Computed values

We ran SG4 on Ta2SnS6 in P1 (Cm order) (remark: doubtful: it includes the strain energy of another functional's geometry) and found that its energy relative to the C2/m order is 3.847 meV/atom. When Mo2Co5NiAl4 in I4/mmm is calculated with OFR2, the volume is 11.7 Å³ per atom.